Task: estimate the PBEsol result for the band of the antisymmetric N-H stretch of NH2 bonded to Ge (one mode per cell) at the reacting site after the step NH3(g) → NH2* + H* (at the two atoms of one dimer (bare Ge and bare Ge)) on otherwise H-covered Si(001)-2×1 (2.4 nm² cell) (remark: the product may have lower forms).
Answer: vibrational frequency in the harmonic approximation 3495 1/cm

Q: What does r2SCAN give for C replacing O complexed with an interstitial Cu atom in α-Al2O3 (charge -1, C1 symmetry, local vibrational mode: the 2nd highest of 2) (remark: its lab check passed, but had no case like this)?
A: The vibrational frequency in the harmonic approximation is 942 1/cm and the harmonic wavenumber ν̃ with the defect's carbon-12 atom replaced by carbon-13 is 914 1/cm.

Task: estimate the RPBE at r2SCAN's lattice result for the O vacancy complexed with an interstitial H atom in α-quartz SiO2 (P3_221) (charge -1, C1 symmetry, local vibrational mode: the 2nd highest of 2, in a phonon gap) (remark: its lab check passed, but had no case like this).
Answer: vibrational frequency in the harmonic approximation 944 1/cm

Task: estimate the PBEsol at r2SCAN's lattice result for an interstitial H atom complexed with an interstitial H atom in 4H-SiC (4H polytype, charge 0, C3v symmetry, local vibrational mode: the highest of 3, mainly a stretch of H-H).
Answer: vibrational frequency in the harmonic approximation 3769 1/cm

Q: What does r2SCAN give for an interstitial F atom complexed with an interstitial O atom in zincblende SiGe (an ordered alloy, charge -1, Cs symmetry, local vibrational mode: the 4th highest of 7 found about its light atoms, mostly of atoms other than the defect's O and F) (remark: the defect has a further local mode, which wasn't calculated)?
A: The vibrational frequency in the harmonic approximation is 446 1/cm and the harmonic frequency with one ²⁸Si atom 1.63 Å from the defect's O replaced by ³⁰Si is 435 1/cm.

Task: estimate the r2SCAN+rVV10 result for a gain peak (mostly the antisymmetric N-C stretch of CH3 bonded to N) in the infrared difference spectrum (after less before, reacting groups only, field normal to the surface, 20 cm-1 line width) of the step O-H* + Hf(NMe2)4 → O-Hf(NMe2)3* + HNMe2 on Ge(100)-(2×1) with 0.5 ML OH and 0.5 ML H (one of each on every dimer, OH all on one side of the row) (1.3 nm² cell) (remark: the product may have lower forms).
Answer: vibrational frequency in the harmonic approximation 1176 1/cm

Task: estimate the HSE06 at r2SCAN's lattice result for N on Si's site in β-Si3N4 (P63/m) (charge -3, C1 symmetry, local vibrational mode: the only one found about its light atoms, in a phonon gap) (remark: its lab check passed, but had no case like this; further local modes may be missing; may lie within the host's longitudinal optical band).
Answer: vibrational frequency in the harmonic approximation 788 1/cm

Q: What does PBEsol at r2SCAN's lattice give for a substitutional Si dopant complexed with an interstitial H atom in cubic C (Fd-3m) (charge -1, C3v symmetry, local vibrational mode: the 2nd highest of 2, 2-fold degenerate)?
A: The vibrational frequency in the harmonic approximation is 1845 1/cm.

Task: estimate the r2SCAN+rVV10 result for the band of the bend of OH bonded to two Hf (the higher in wavenumber of 2 such; 2 modes per cell) at the reacting site before the step O-H* + SiMe3(NMe2) → O-SiMe3* + HNMe2 on hydroxylated m-HfO2(-111) surface (OH coverage: 2.3 nm⁻² terminal, 2.3 nm⁻² bridging) (1.3 nm² cell) (remark: such values missed their lab check in r2SCAN+rVV10).
Answer: intensity-weighted harmonic frequency ΣI_iω_i/ΣI_i 1084 1/cm and harmonic band position after H → D exchange 786 1/cm

Task: estimate the ωB97X-D3(BJ) result for gaseous InClI2⁺ (doublet, cation of: chlorodiiodoindium).
Answer: harmonic frequency ω_1 (of 6 modes, lowest first) 57 1/cm, harmonic frequency ω_2 (of 6 modes, lowest first) 73 1/cm, harmonic frequency ω_3 (of 6 modes, lowest first) 94 1/cm, harmonic frequency ω_4 (of 6 modes, lowest first) 167 1/cm, harmonic frequency ω_5 (of 6 modes, lowest first) 218 1/cm and harmonic frequency ω_6 (of 6 modes, lowest first) 450 1/cm

Task: estimate the ωB97X-D3(BJ) result for gaseous BrF3⁻ (doublet, anion of: bromine trifluoride).
Answer: harmonic frequency ω_1 (of 6 modes, lowest first) 108 1/cm, harmonic frequency ω_2 (of 6 modes, lowest first) 199 1/cm, harmonic frequency ω_3 (of 6 modes, lowest first) 246 1/cm, harmonic frequency ω_4 (of 6 modes, lowest first) 323 1/cm, harmonic frequency ω_5 (of 6 modes, lowest first) 476 1/cm and harmonic frequency ω_6 (of 6 modes, lowest first) 491 1/cm

Q: What does ωB97X-D3(BJ) give for gaseous AsF2Cl⁻ (doublet, anion of: chlorodifluoroarsine)?
A: The harmonic frequency ω_1 (of 6 modes, lowest first) is 70 1/cm, the harmonic frequency ω_2 (of 6 modes, lowest first) is 133 1/cm, the harmonic frequency ω_3 (of 6 modes, lowest first) is 196 1/cm, the harmonic frequency ω_4 (of 6 modes, lowest first) is 292 1/cm, the harmonic frequency ω_5 (of 6 modes, lowest first) is 487 1/cm and the harmonic frequency ω_6 (of 6 modes, lowest first) is 652 1/cm.

Task: estimate the r2SCAN+rVV10 result for the band of the Ge-F stretch of F bonded to Ge (6 modes per cell) on fluorinated rutile GeO2(110), with 5.6 terminal F and 5.6 bridging F per nm² (1.1 nm² cell) (remark: such values missed their lab check in r2SCAN+rVV10).
Answer: intensity-weighted harmonic frequency ΣI_iω_i/ΣI_i 747 1/cm

Q: What does RPBE at r2SCAN's lattice give for C on O's site in rutile SnO2 (P42/mnm) (charge +2, C1 symmetry, local vibrational mode: the 3rd highest of 3, mainly a stretch of Sn-C) (remark: its lab check passed, but had no case like this; may lie within the host's longitudinal optical band)?
A: The vibrational frequency in the harmonic approximation is 769 1/cm.

Task: estimate the ωB97X-D3(BJ) result for gaseous PH3 (name: phosphine).
Answer: harmonic frequency ω_1 (of 6 modes, lowest first) 1024 1/cm, harmonic frequency ω_2 (of 6 modes, lowest first) 1156 1/cm, harmonic frequency ω_3 (of 6 modes, lowest first) 1156 1/cm, harmonic frequency ω_4 (of 6 modes, lowest first) 2450 1/cm, harmonic frequency ω_5 (of 6 modes, lowest first) 2457 1/cm and harmonic frequency ω_6 (of 6 modes, lowest first) 2458 1/cm

Task: estimate the r2SCAN result for N replacing O complexed with Zn on the Ga site in monoclinic InGaZnO4 (P2/m) (Ga and Zn ordered in rows, charge +3, C1 symmetry, local vibrational mode: the 2nd highest of 3, an asymmetric O-N-O stretch) (remark: its lab check passed, but had no case like this).
Answer: vibrational frequency in the harmonic approximation 915 1/cm and harmonic vibrational frequency with the defect's ¹⁴N replaced by ¹⁵N 896 1/cm